At the PET-OMAD-S (machine-learned potential) level, Zr5Nb2N7 (space group C2/m) (remark: without LO-TO splitting) shows a highest-frequency Γ mode without LO–TO splitting of 571 1/cm.
At the SevenNet-0+D3(BJ) (machine-learned potential) level, CaZrO₂I₂ (space group P4mm, No. 99) shows a formation energy per atom of -2.61 eV/atom.
According to GGA-PBE, A15 Nb₃Au has a DOS within ~0.2 eV of E_F of 1.491 states/eV per atom.
At the HSE level, a nanosheet of SnSe₂ (isotropic in-plane strain of +3%) shows a computed smallest direct gap of 1.850 eV.
At the GGA-PBE level, Al2CS (space group R3m) shows a cell volume per atom of 15.8 Å³ per atom.
At the PET-OMat-S (machine-learned potential) level, W₅Ta (space group Cmmm, No. 65) shows a K_0 of 276 GPa.
At the SevenNet-l3i5 (machine-learned potential) level, TiMo3N4 (space group P2/m) (+1.6% biaxial strain in the (001) plane) shows an energy difference ΔE with respect to the unstrained lattice of 8.127 meV per atom and an avg. in-plane stress (+ = tension) of 7.669 GPa.
According to PBE+D3(BJ), Sb2SSeTe (space group R3m) (-2.25% biaxial strain in the (0001) plane, other dimensions held) (remark: without LO-TO splitting) has a highest-frequency Γ mode without LO–TO splitting of 219 1/cm.
At the r²SCAN level, SrCa3Zn2N4 (space group Amm2) (+0.75% biaxial strain in the (001) plane) shows a unit-cell edge length a of 5.211 Å, a lattice parameter b of 5.220 Å, a c-axis lattice parameter of 12.58 Å, a mass density of 3.831 g/cm^3, a mean nearest-neighbour (NN) spacing of 2.065 Å and a d_min(Sr–first shell) of 2.510 Å.
At the MS2 level, a nanosheet of ordered Mg₀.₅Zn₀.₅Cl₂ shows a computed electronic band gap of 5.49 eV.
According to SevenNet-0 (machine-learned potential), alpha-MnTe (biaxially strained by +0.8% in the (0001) plane) (remark: doubtful: it relaxed to a cell whose proportions differ from the given one's by over 8%) has an energy difference ΔE with respect to the unstrained lattice of 0.901 meV per atom and an avg. in-plane stress (+ = tension) of 0.788 GPa.
At the SevenNet-0 (machine-learned potential) level, TiCo₂Be (space group Fm3̄m, No. 225) shows a formation energy per atom of -0.47 eV/atom.
At the GGA-PBEsol level, ordered Hf₀.₅Zr₀.₅O₂ (space group C2/m, No. 12) shows a formation energy per atom of -3.50 eV/atom.
According to GGA-PBEsol, IrRuNi₂Si₄ (space group Pm, No. 6) has a mass density of 8.496 g/cm^3, a mean nearest-neighbour (NN) spacing of 2.344 Å, a unit-cell edge length a of 5.479 Å, a lattice parameter b of 3.002 Å, a c-axis lattice parameter of 6.215 Å and a β (conventional cell) of 90.51 degrees.
According to DFT-LDA, ordered BaGeS₁.₅Se₁.₅ (space group C2/m, No. 12) (remark: doubtful: it includes the strain energy of another functional's geometry) has a formation energy per atom of -0.93 eV/atom.
According to r²SCAN, In₂O₃ (space group C2/m, No. 12) (remark: doubtful) has an orientationally averaged effective hole mass (harmonic average) of 3.673 m0.